First-principles data

optB88-vdW gives GaAlAsSb (space group R3m, #160) a volume per atom of 27.5 Å³ per atom.

DFT-r2SCAN gives Sr2CaSnTe3Se (space group Pm, #6) a volume per atom of 33.8 Å³ per atom.